DFT results

trigonal Mg$_{2}$CaAs$_{2}$ (P-3m1)
functional: DFT-PBEsol
elastic tensor component C$_{44}$: 42.10 GPa
isotropic Poisson ratio (VRH): 0.212
v$_{L}$ (polycrystal): 5.489 km s⁻¹
polycrystalline transverse sound velocity: 3.318 km s⁻¹
elastic Debye temperature θ$_{D}$: 384.2 K

tetragonal Zn$_{2}$BeMnO$_{4}$ (I-42m), -2.4% strain along [110], no Poisson relaxation
functional: PET-OMat-S (machine-learned potential)
remark: without LO-TO splitting
maximum zone-center phonon frequency (no LO-TO splitting): 680 cm^-1

MgNb2Ir3 (P4/mmm)
functional: AM05
D(E) averaged from about 0.2 eV below to about 0.2 eV above E$_{F}$: 0.788 states/eV per atom

rhombohedral ZnCu$_{3}$Y$_{2}$ (R-3m)
functional: MACE-MPA-0 (machine-learned potential)
lowest zone-center optical phonon frequency (negative if imaginary): 82.69 cm^-1